First-principles data

formula  symmetry  functional  E_f [eV/atom]
orthorhombic Sr2CaBr6  Pnma, #62  r2SCAN+rVV10  -2.37
orthorhombic AcBiTe  Pnma, #62  r2SCAN  -1.44
orthorhombic LuOF  Pnma, #62  HSE06  -3.90
monoclinic K2TiS3  C2/c, #15  r2SCAN  -1.60
tetragonal RhPtCd2H2  P4/mmm, #123  r2SCAN  -0.16
orthorhombic ThReB4  Cmmm, #65  r2SCAN  -0.58
Mn3Fe3Ge2P  P-62m  r2SCAN  -0.31
tetragonal PdIF  I4mm, #107  rev-vdW-DF2  -0.65
K2ZnF4  Fd-3m  r2SCAN  -2.76
Ba3P4  Fdd2  r2SCAN  -1.17
monoclinic B2S2O9  C2, #5  r2SCAN+rVV10  -1.78
orthorhombic Ni5P  Cmcm, #63  PBE  -0.28
monoclinic Mg3SnTaN5  C2/m, #12  r2SCAN  -0.92
cubic Cs2MgGe4  F-43m, #216  r2SCAN  -0.23
tetragonal ScMn2Ge2  I4/mmm, #139  r2SCAN  -0.45
monoclinic In2PaF7  C2/c, #15  r2SCAN  -3.18